La2Ir3GaSi4 (P-4m2), at 1.5 GPa; r²SCAN; (V − V$_{0}$)/V$_{0}$: -0.955 %
trigonal Y$_{2}$AsSb (P3m1, trigonal), 3 GPa; r²SCAN; (V − V$_{0}$)/V$_{0}$: -3.880 %
NiZnC4N4 (P42/mcm), at 6 GPa; HSE06; (V − V$_{0}$)/V$_{0}$: -16.79 %
trigonal Zr$_{2}$VS$_{4}$Se$_{2}$ (P3m1, trigonal), 6 GPa; r²SCAN+D3(BJ); (V − V$_{0}$)/V$_{0}$: -11.42 %
tetragonal Mg$_{2}$Ge$_{5}$ZnO$_{8}$ (P4mm, tetragonal), 2 GPa; r²SCAN+rVV10; (V − V$_{0}$)/V$_{0}$: -4.738 %
tetragonal SrZrN$_{2}$ (I$\bar{4}$2d, tetragonal), 6 GPa; HSE06; (V − V$_{0}$)/V$_{0}$: -7.433 %
AgCu7 (P-6m2), at 12 GPa; r²SCAN; (V − V$_{0}$)/V$_{0}$: -7.594 %
tetragonal NiAu$_{3}$In (I4mm, tetragonal), 20 GPa; r²SCAN; (V − V$_{0}$)/V$_{0}$: -10.37 %